formula  space group  case  theory  remark  result
Ba3MoN4  Pbca  (010) surface  DFT-r2SCAN  -  surface energy γ 0.64 J m-2
CdGeSbP  Cc, monoclinic  -  G0W0 with spin-orbit coupling  -  theoretical energy gap 0.68 eV
Ba4Cu2Sc2O9  Pmmm, orthorhombic  -  DFT-r2SCAN  -  bulk modulus 105 GPa
ZnHf23N12  Pmm2, orthorhombic  -  DFT-r2SCAN  -  net magnetic moment μ 0.00 μB/atom
ZnSnO2  C2/m, monoclinic  -  DFT-r2SCAN  -  shear modulus 16 GPa; Young's modulus 43 GPa
MnGa2  P4/mmm, tetragonal  -  DFT-r2SCAN  -  maximum local magnetic moment 2.54 μ_B; magnetization 0.00 T; magnitude of the spin polarization at the Fermi level 0.00 %; min(E_non-FM) − E_FM -30 meV per magnetic atom
Pd3CuAl  Cmmm, orthorhombic  -  DFT-r2SCAN  -  volumetric mass density 9.78 g/cc; decomposition energy ΔE_d (compound minus competing phases) 51 meV per atom; cohesive energy of the solid 4.48 eV per atom; Fermi-level density of states 0.29 per eV per atom
BiNb3O9  P21/m, monoclinic  -  DFT-HSE06  -  theoretical smallest direct gap 3.42 eV; volumetric mass density 6.28 g/cc; decomposition energy ΔE_d (compound minus competing phases) 24 meV per atom
Ga2SbP  I-42d  -  the study of doping limits (r²SCAN+rVV10, against HSE06's band edges)  -  n-type doping limit below the conduction band minimum 0.12 eV; p-type pinning level E_pin − E_VBM -0.85 eV; lower of the n-type and p-type doping limits -0.85 eV
Ti4MoN4(001) surface  I4/m, tetragonal  -  DFT-r2SCAN  -  WF 3.02 eV
La3BiCu2O8  Amm2  (013) surface  DFT-r2SCAN  may be polar  surface energy γ 0.88 J m-2
CaTi5O11(11-1) surface  P21/c, monoclinic  -  DFT-r2SCAN  -  surface energy γ 0.98 J m-2
Ho2TeSe2  Immm, orthorhombic  -  r²SCAN+rVV10  -  bulk modulus 46 GPa
SrHgSiSe4  Ama2, orthorhombic  -  DFT-r2SCAN  -  enthalpy of formation -1.01 eV per atom
Ba3PdSb2  Pnma, orthorhombic  -  DFT-HSE06  -  theoretical smallest direct gap 0.76 eV
Zr5CSb3  P63/mcm  -  DFT-r2SCAN  -  V/N 20.0 Å3/atom
Sr3WO6  R-3  -  DFT-HSE06  -  theoretical smallest direct gap 4.77 eV
Ti5In2O2  Imma, orthorhombic  -  DFT-r2SCAN  the magnetic order is undecided  maximum local magnetic moment 0.44 μ_B; magnetization 0.00 T; magnitude of the spin polarization at the Fermi level 0.00 %; min(E_non-FM) − E_FM -3 meV per magnetic atom
ordered AgAlTe0.5S1.5  C2, monoclinic  -  an optimally tuned hybrid (PBE-based, with a spin-orbit correction)  -  theoretical E_g^dir − E_g (optimally tuned hybrid) 0.07 eV
Ba5Ag2Au2(001) surface  Cmce, orthorhombic  -  DFT-r2SCAN  -  WF 2.24 eV
RbInBi  P4/nmm, tetragonal  -  r²SCAN+rVV10  -  elongation of the equilibrium morphology 1; ECS flatness 1.56; surface area fraction of the dominant form on the equilibrium crystal shape 38 %; weighted surface energy γ̄ (Wulff shape) 0.25 J m-2; energy of formation of a 5 nm nanocrystal -0.296 eV per atom; sphericity of the Wulff shape 0.88
RuTaO4  I41md, tetragonal  bands: r2scan  DFT-r2SCAN  -  bandwidth W of the frontier d states 2.06 eV; maximum hopping amplitude t_max of the frontier d bands 0.299 eV; spread of the on-site energies of the frontier d orbitals 0.74 eV
Zr2Te3  R-3  (2-1-16) surface  r²SCAN+rVV10  -  surface energy γ 0.72 J m-2
Hf4Al2CN  P-3m1, trigonal  -  DFT-r2SCAN  -  enthalpy of formation -0.97 eV per atom